{"formula": "full-Heusler Fe2VSn", "xc": "DFT (PBE)", "remark": "in its own antiferromagnetic order", "net magnetization [μB per atom]": 0.00}
{"formula": "orthorhombic CoP", "xc": "DFT-LDA", "net magnetization [μB per atom]": 0.00}
{"formula": "tetragonal UAs2 (uranium arsenide)", "sg": "P4/nmm", "xc": "DFT (PBEsol)", "remark": "in its own antiferromagnetic order", "net magnetization [μB per atom]": 0.00}
{"formula": "Eu2O2(SO4)", "sg": "C2/c", "xc": "HSE06 hybrid DFT", "net magnetization [μB per atom]": 1.33}